Q: What does SevenNet-l3i5+D3(BJ) (machine-learned potential) give for InGaSe3 in R3m?
A: The B_0 is 34 GPa.

Task: estimate the SevenNet-0 (machine-learned potential) result for Hf2Cu3 in P4/nmm.
Answer: B_0 140 GPa

Q: What does PET-MAD-S 1.6 (machine-learned potential) give for Pd3CuAgSb in Pmma ((2+2) SL)?
A: The B_0 is 121 GPa.

Q: What does SevenNet-0 (machine-learned potential) give for AgAuCu2Co2Sn2 in Pmmm ((1+1) SL)?
A: The B_0 is 119 GPa.

Q: What does MACE-MPA-0 (machine-learned potential) give for Lu2NbVCo8 in P-4m2 (1 + 1 superlattice)?
A: The B_0 is 118 GPa.

Q: What does GGA-PBEsol give for SnPbSb2O4ICl in Cm ((2+2) SL)?
A: The B_0 is 42 GPa.

Q: What does SevenNet-l3i5 (machine-learned potential) give for ordered Hf0.5Zr0.5Ge in Pmc21 ((2+2) SL)?
A: The B_0 is 127 GPa.

Task: estimate the SevenNet-0 (machine-learned potential) result for Fe3CuBi2Sb2Te4 in P1 (2 + 2 superlattice) (remark: not the ground state; doubtful: it relaxed to a cell whose proportions differ from the given one's by over 8%).
Answer: B_0 22 GPa

Task: estimate the r²SCAN result for Rb2Zn2AsP in P-3m1 (2 + 2 superlattice).
Answer: B_0 38 GPa

Task: estimate the PET-MAD-S 1.6 (machine-learned potential) result for LuScSe2 in P-6m2 ((2+2) SL).
Answer: B_0 87 GPa

Q: What does PET-OMat-S (machine-learned potential) give for V10PtRh in Pmma ((2+2) SL)?
A: The B_0 is 199 GPa.

Task: estimate the PET-OMat-S (machine-learned potential) result for YCoFeSiGe in Pmn21 ((2+2) SL).
Answer: B_0 134 GPa